RPBE//rev-vdW-DF2 predicts that H2O* + Br* → HBr* + OH* on Si-terminated Mo5Si3(110) (remark: the path's real top is probably higher; only an estimate, as no saddle converged; the top lies below the separated reactants or products) has an activation barrier from the separately adsorbed reactants of 0.83 eV.
RPBE//rev-vdW-DF2 predicts that the reaction IrCp(CO)2* + O* → IrCp(CO)* + CO2* on Ir(111) precovered with 5.0 O per nm² (A = 1.61 nm²) (remark: an adsorbate's ring lies on the surface, and has nearly left its metal) has an activation barrier from the separately adsorbed reactants of 1.59 eV.
optB88-vdW//rev-vdW-DF2 gives the reaction Al(N(CH3)2)3* + CuCl* → Al(N(CH3)2)3Cl* + Cu* on Al/Cu-terminated η2-CuAl(001) (axes b < c < a) (remark: the same calculation in rev-vdW-DF2 missed its lab check) an activation barrier from the separately adsorbed reactants of 0.98 eV.
r2SCAN+rVV10//rev-vdW-DF2 predicts that the reaction AlBr* + H* → Al* + HBr* on Al-terminated D023-ZrAl3(110) (remark: the same calculation in rev-vdW-DF2 missed its lab check; the path's real top is probably higher; only an estimate, as no saddle converged) has an activation barrier from the separately adsorbed reactants of 1.81 eV.
RPBE//rev-vdW-DF2 predicts that the reaction RuHF4* + H* → RuF4* + H2* on Al/Ru-terminated RuAl(110) (remark: only an estimate, as no saddle converged) has an activation barrier from the separately adsorbed reactants of 1.47 eV.
RPBE//rev-vdW-DF2 gives the elementary step *Zn(C2H5) + *H → *Zn + *C2H6 over Pt(111) an activation barrier from the separately adsorbed reactants of 1.05 eV.
rev-vdW-DF2 gives the reaction Mo(CH2CHCH2)Cp(CO)2* + O* → Mo(cyclo[CCHCHCHCH])(CH2CHCH2)(CO)2* + OH* on Mo(321) precovered with 10.8 O per nm² (A = 1.67 nm²) (remark: this method missed its lab check on clean surfaces' barriers; an adsorbed state may be short-lived; it may split as it lands) an activation barrier from the separately adsorbed reactants of 1.88 eV.
r2SCAN+rVV10//rev-vdW-DF2 predicts that the reaction MoBr* + H* → Mo* + HBr* on Si-terminated hexagonal MoSi2(10-11) (remark: the same calculation in rev-vdW-DF2 missed its lab check; the saddle is mainly another motion than the bond's breaking; the top lies below the separated reactants or products) has an activation barrier from the separately adsorbed reactants of 2.64 eV.
optB88-vdW//rev-vdW-DF2 predicts that the reaction RhCp(CO)2* + O* → Rh(CO)2* + cyclo[CH(O)CHCHCHCH]* on Rh(211) (remark: the same calculation in rev-vdW-DF2 missed its lab check; a bond is so stretched that an adsorbate may be little more than its pieces; the barrier may be far too high, as the path may not begin at the reactant's lowest pose) has an activation barrier from the separately adsorbed reactants of 1.78 eV.
r2SCAN+rVV10//rev-vdW-DF2 predicts that the reaction Ru(PhEt)(chd)* + O* → Ru(chd)* + cyclo[C(CH2CH3)CH(O)CHCHCHCH]* on Ru(10-11) (PhEt: ethylbenzene, chd: 1,3-cyclohexadiene) (remark: the same calculation in rev-vdW-DF2 missed its lab check; an adsorbed state has a lower form, perhaps behind a barrier; a lower path, on which other bonds change too, may exist; only an estimate, as no saddle converged) has an activation barrier from the separately adsorbed reactants of 1.55 eV.
rev-vdW-DF2 gives the reaction of adsorbed Ti(CH3) with adsorbed H to give adsorbed Ti and adsorbed CH4 on Si/Ti-terminated Ti5Si3(0001) (remark: this method missed its lab check; the program warned about an electronic state; the saddle is only one stage's, and another may be higher; DFT didn't follow the whole path) an activation barrier from the separately adsorbed reactants of 1.67 eV.
r2SCAN+rVV10//rev-vdW-DF2 predicts that the reaction Al(N(CH3)2)3* + Ni(tmeda)Cl2* → Al(N(CH3)2)3Cl* + Ni(tmeda)Cl* on Al-terminated Ni2Al3(10-11) (tmeda: tetramethylethylenediamine) (remark: the same calculation in rev-vdW-DF2 missed its lab check; only an estimate, as no saddle converged) has an activation barrier from the separately adsorbed reactants of 4.58 eV.
RPBE//rev-vdW-DF2 predicts that adsorbed H2 reacting with adsorbed I to give adsorbed HI plus adsorbed H on the Al/Sc-terminated (111) surface of Al3Sc precovered with 6.0 I per nm² (A = 1.16 nm²) (remark: the barrier may be too high, as the path starts above the reactants' lowest state) has an activation barrier from the separately adsorbed reactants of 1.19 eV and a reverse activation barrier from the separately adsorbed products of 0.93 eV.
RPBE//rev-vdW-DF2 predicts that NH3* + O* → NH2* + OH* on Al-terminated NiAl(100) (remark: a lower minimum lies just before the saddle) has an activation barrier from the separately adsorbed reactants of 0.10 eV.
RPBE//rev-vdW-DF2 predicts that the reaction Zn(C2H5)2Cl* + WO2Cl* → WO2(C2H5)Cl* + Zn(C2H5)Cl* on W(110) (remark: a bond is so stretched that an adsorbate may be little more than its pieces; the barrier may be far too high, as the path may not begin at the reactant's lowest pose; the path may not begin at the reactant's pose; only an estimate, as no saddle converged; a reactant or product has no intact minimum) has an activation barrier from the separately adsorbed reactants of 0.48 eV.